Computed values

crystal  theory  remark  energy of the proposed path's top above the adsorbed reactant [eV]
dissociation of adsorbed P2 into 2 adsorbed P atoms on Mo(321)  rev-vdW-DF2  this method missed its lab check; no saddle, as the path falls straight to the products  0.15